Computed values

HSE06 on r2SCAN geometries gives an O atom (bonded to 1 In and 2 Ga; to 2 In and 2 Ga without the defect; 3.05 Å from the defect) at an O vacancy (charge 0; the missing O was bonded to 2 In and 2 Zn; nearest metals Zn at 1.8 Å, In at 1.9 Å, Zn at 2.1 Å, In at 2.4 Å and Ga at 3.4 Å) in amorphous mixed oxide of indium, gallium and zinc in the atomic proportions 4:2:3 (remark: such values missed their lab check; a learned potential made the glass; the sign means little, as η is near 1) a quadrupole coupling C_Q of ¹⁷O of -3.00 MHz.

LAK on r2SCAN geometries predicts that an O atom (bonded to 2 Ga and 1 Zn; 2.79 Å from the defect) at an O vacancy holding two H (charge 0; as two H on metals; the missing O was bonded to 1 In and 3 Zn; nearest metals Zn at 1.8 Å, In at 1.9 Å, Zn at 2.0 Å, Zn at 3.2 Å and Zn at 3.2 Å) in amorphous InGaZnO<sub>4</sub> with a low mass density of 4.75 g cm⁻³ (remark: such values missed their lab check; a learned potential made the glass; includes a lasting rearrangement of the glass) has a quadrupole coupling C_Q of ¹⁷O of 5.28 MHz.

HSE06 on r2SCAN geometries gives an O atom (bonded to 3 Ga; to 1 In and 2 Ga without the defect; 1.63 Å from the defect) at an O vacancy (charge +2; the missing O was bonded to 3 Ga; nearest metals Ga at 1.7 Å, Ga at 2.3 Å, Ga at 2.3 Å, Ga at 3.4 Å and Ga at 3.6 Å) in amorphous In-Ga-Zn oxide (In:Ga:Zn = 1:4:1) (remark: such values missed their lab check; a learned potential made the glass) a quadrupole coupling C_Q of ¹⁷O of 6.18 MHz.

LAK on r2SCAN geometries predicts that an O atom (bonded to 4 In at 2.08 to 2.30 Å) in amorphous In-Zn oxide (In:Zn = 5:1) (defect-free, quenched sample 4) (remark: such values missed their lab check; a learned potential made the glass) has a quadrupole coupling C_Q of ¹⁷O of -2.40 MHz.

LAK on r2SCAN geometries predicts that an O atom (bonded to 3 Ga; 2.65 Å from the defect) at an O vacancy holding one H (charge +1; as H on metal; the missing O was bonded to 2 Ga and 1 Zn; nearest metals Ga at 2.0 Å, Ga at 2.0 Å, Zn at 2.6 Å, Ga at 3.1 Å and Ga at 3.3 Å) in amorphous Ga-Zn oxide (Ga:Zn = 5:1) (remark: such values missed their lab check; a learned potential made the glass) has a quadrupole coupling C_Q of ¹⁷O of 5.64 MHz.

HSE06 on r2SCAN geometries gives an O atom (bonded to 3 In and 1 Zn; 3.89 Å from the defect) at interstitial H (charge -1; as H on metal; nearest metals Zn at 1.7 Å, In at 1.8 Å, In at 2.8 Å, In at 2.8 Å and Ga at 3.4 Å) in amorphous mixed oxide of indium, gallium and zinc in the atomic proportions 3:1:2 (remark: such values missed their lab check; a learned potential made the glass; usually not the lowest form at this charge) a quadrupole coupling C_Q of ¹⁷O of -2.21 MHz.

HSE06 on r2SCAN geometries gives an O atom (bonded to 4 In; 3.78 Å from the defect) at an O vacancy (charge 0; the missing O was bonded to 3 In; nearest metals In at 1.6 Å, In at 1.8 Å, In at 2.3 Å, Ga at 3.6 Å and In at 3.8 Å) in amorphous In-Ga oxide (In:Ga = 3:1) (remark: such values missed their lab check; a learned potential made the glass) a quadrupole coupling C_Q of ¹⁷O of 2.50 MHz.

HSE06 on r2SCAN geometries gives an O atom (bonded to 3 In and 1 Ga; 3.87 Å from the defect) at an O vacancy (charge +2; the missing O was bonded to 2 In and 1 Ga; nearest metals Ga at 2.0 Å, In at 2.0 Å, In at 2.5 Å, In at 3.4 Å and In at 3.4 Å) in amorphous indium-gallium oxide (2:1 In:Ga) (remark: such values missed their lab check; a learned potential made the glass) a quadrupole coupling C_Q of ¹⁷O of -3.21 MHz.

r2SCAN predicts that an O atom (bonded to 4 In; 3.35 Å from the defect) at an O vacancy (charge +2; the missing O was bonded to 4 In; nearest metals In at 2.4 Å, In at 2.4 Å, In at 2.4 Å, In at 2.5 Å and In at 3.1 Å) in amorphous In2O3 (remark: such values missed their lab check; a learned potential made the glass) has a quadrupole coupling C_Q of ¹⁷O of 2.04 MHz and a field-gradient asymmetry η of 0.21.

r2SCAN predicts that an O atom (bonded to 4 In; 3.45 Å from the defect) at an O vacancy holding one H (charge -1; as H on metal; the missing O was bonded to 1 In and 3 Zn; nearest metals Zn at 2.2 Å, Zn at 2.2 Å, Zn at 2.2 Å, In at 2.3 Å and Zn at 2.7 Å) in amorphous indium-zinc oxide (1:1 In:Zn) (remark: such values missed their lab check; a learned potential made the glass; it may ionize in a larger cell; metals trap two of the electrons, and in HSE06 such forms are almost never as stable as charge +1) has a quadrupole coupling C_Q of ¹⁷O of 1.45 MHz and a field-gradient asymmetry η of 0.83.

LAK on r2SCAN geometries predicts that an O atom (bonded to 3 In and 1 Zn; 2.74 Å from the defect) at interstitial H (charge -1; as a hydroxyl; nearest metals Zn at 2.2 Å, Zn at 2.4 Å, Zn at 2.5 Å, In at 2.7 Å and In at 2.7 Å) in amorphous indium-zinc oxide (1:2 In:Zn) (remark: such values missed their lab check; a learned potential made the glass; metals trap two of the electrons, and in HSE06 such forms are almost never as stable as charge +1; includes a lasting rearrangement of the glass) has a quadrupole coupling C_Q of ¹⁷O of 2.46 MHz.

LAK on r2SCAN geometries predicts that an O atom (bonded to 1 In and 3 Ga; 3.67 Å from the defect) at interstitial H (charge -1; as a hydroxyl; nearest metals Ga at 2.5 Å, In at 2.5 Å, In at 2.7 Å, In at 2.7 Å and In at 2.8 Å) in amorphous In-Ga oxide (In:Ga = 1:1) (remark: such values missed their lab check; a learned potential made the glass; it may ionize in a larger cell; metals trap two of the electrons, and in HSE06 such forms are almost never as stable as charge +1; includes a lasting rearrangement of the glass) has a quadrupole coupling C_Q of ¹⁷O of 3.58 MHz.